Calculated properties

AgGaS2 (silver gallium sulfide) in R-3m, No. 166 by PBEsol (remark: doubtful) => one-third of the trace of the high-frequency dielectric tensor 8.550, isotropically averaged refractive index n(λ → ∞) 2.924; vs lab value: AgGaS2 (chalcopyrite, I-42d): electronic permittivity = 5.7, refractive index = 2.4
BaSrMg3O5 (barium strontium magnesium oxide) in Imm2, No. 44 by PBEsol => one-third of the trace of the high-frequency dielectric tensor 3.974, isotropically averaged refractive index n(λ → ∞) 1.994
ScF3 (scandium fluoride) in Pm-3m, No. 221 by PBEsol => one-third of the trace of the high-frequency dielectric tensor 2.254, isotropically averaged refractive index n(λ → ∞) 1.501, optical birefringence (extraordinary minus ordinary) 0.000; vs lab value: refractive index = 1.401 (at 589 nm, only one index listed)
Cl2Cs2I2Sn in I4/mmm, No. 139 by LDA (remark: doubtful) => one-third of the trace of the high-frequency dielectric tensor 4.953, isotropically averaged refractive index n(λ → ∞) 2.225
BiBr3Cl3HgRb in P1, No. 1 by PBEsol => one-third of the trace of the high-frequency dielectric tensor 3.549, isotropically averaged refractive index n(λ → ∞) 1.884
Bi2OS2 in Ibam, No. 72, +4.5% shear strain between [100] and [001] by r2SCAN => one-third of the trace of the high-frequency dielectric tensor 10.51, isotropically averaged refractive index n(λ → ∞) 3.242
Ag2LuSe6Sr2Y in Cm, No. 8 by PBEsol (remark: doubtful) => one-third of the trace of the high-frequency dielectric tensor 8.267, isotropically averaged refractive index n(λ → ∞) 2.875
Mg2Cd2ZnS5 (magnesium cadmium zinc sulfide) in Cm, No. 8 by r2SCAN => one-third of the trace of the high-frequency dielectric tensor 4.701, isotropically averaged refractive index n(λ → ∞) 2.168
CsMg2GaSe4 (cesium magnesium gallium selenide) in I-42m, No. 121 by PBEsol (remark: doubtful) => one-third of the trace of the high-frequency dielectric tensor 5.778, isotropically averaged refractive index n(λ → ∞) 2.404
Rb2CaMgAs2 (rubidium calcium magnesium arsenide) in P-4m2, No. 115 by SOGGA (remark: doubtful) => one-third of the trace of the high-frequency dielectric tensor 6.631, isotropically averaged refractive index n(λ → ∞) 2.575
Cs2ThPbS4 (cesium thorium lead sulfide) in P2/m, No. 10 by PBEsol => one-third of the trace of the high-frequency dielectric tensor 5.758, isotropically averaged refractive index n(λ → ∞) 2.400
In2PbI3Cl3 in P1 by PBEsol => one-third of the trace of the high-frequency dielectric tensor 5.216, isotropically averaged refractive index n(λ → ∞) 2.284
C5Si4Sn in I-4m2, No. 119 by PBEsol (remark: doubtful) => one-third of the trace of the high-frequency dielectric tensor 7.615, orientation-averaged phonon thermal conductivity at 300 K 146.8 W m-1 K-1, κph(300 K) perpendicular to the c axis 184.8 W m-1 K-1, mean κ_lat of the monoisotopic crystal at T = 300 K 180.9 W m-1 K-1, isotropically averaged refractive index n(λ → ∞) 2.760
Br2ClInMg in P4/mmm, No. 123 by GAM => one-third of the trace of the high-frequency dielectric tensor 4.022, isotropically averaged refractive index n(λ → ∞) 2.006, optical birefringence (extraordinary minus ordinary) 0.014
CsF10Rb3Sb2 in Amm2, No. 38 by r2SCAN => one-third of the trace of the high-frequency dielectric tensor 2.333, isotropically averaged refractive index n(λ → ∞) 1.527
As4Ca2Cs3RbSr2 in Fmm2, No. 42 by r²SCAN+D3(BJ) => one-third of the trace of the high-frequency dielectric tensor 5.416, isotropically averaged refractive index n(λ → ∞) 2.327